{"formula": "bare C54-TiSi2(001)", "case": "surface Si atom (bonded to H, Si and 4 Ti, and to Al of the adsorbate; 0.1 Å above the adsorbate-free surface's top heavy atom) beside reacted AlHMe2 (split into C2H6Al (on Si and Ti) and H (on Si and Ti)), coverage 0.64 per nm²", "xc": "r2SCAN+rVV10", "remark": "the thin slab distorts; the surface is metastable, as it has a lower form; other products may be lower", "bond length d(Si-H) [Å]": 1.67, "internuclear distance of the silicon-silicon bond [Å]": 2.52, "shortest Si-Ti bond distance [Å]": 2.56, "longest Si–Ti bond [Å]": 2.96, "Si–Al(ads) bond length [Å]": 2.47}
{"formula": "bare bixbyite In2O3(111)", "case": "Si atom (in Cl2HSi; bonded to H and 2 Cl, and to O of the surface) of reacted SiHCl3 (split into Cl2HSi (on O) and Cl (on In)), coverage 0.56 per nm²", "xc": "r2SCAN+rVV10", "remark": "other products may be lower", "bond length d(Si-H) [Å]": 1.47, "shortest Si-Cl bond distance [Å]": 2.02, "longest Si–Cl bond [Å]": 2.11, "Si–O bond length to the surface [Å]": 1.61, "height relative to the topmost heavy atom of the surface before adsorption [Å]": 1.7}
{"formula": "Si0.5Ge0.5(100) slab with one Si-bound OH and one Ge-bound H per dimer, alternating between the two sides of the row", "case": "surface Si atom (bonded to H, Si and 2 Ge; 1.6 Å below the adsorbate-free surface's top heavy atom) beside reacted SiHCl3 (split into Cl3HOSi (with OH from the slab, with no bond to the surface) and H (on Si)), adsorbate coverage of 0.82 per nm²", "xc": "r2SCAN+rVV10", "remark": "one random arrangement of the alloy; other products may be lower", "bond length d(Si-H) [Å]": 1.49, "internuclear distance of the silicon-silicon bond [Å]": 2.35, "shortest Si-Ge bond distance [Å]": 2.39, "longest Si–Ge bond [Å]": 2.44}
{"formula": "Si(100)-(2×1):H,NH2 with one of each on every dimer and all NH2 along the same edge of the row", "case": "surface Si atom (bonded to H and Si, and to 2 O of the adsorbate; 0.8 Å below the adsorbate-free surface's top heavy atom) beside reacted RuO4 (split into ORu (on Si) and 3 × O (on Si)), adsorbate coverage of 0.85 per nm²", "xc": "r2SCAN+rVV10", "remark": "other products may be lower", "bond length d(Si-H) [Å]": 1.49, "internuclear distance of the silicon-silicon bond [Å]": 2.52, "shortest Si(surface)–O(adsorbate) bond length [Å]": 1.63, "longest Si–O bond length to the adsorbate [Å]": 1.68}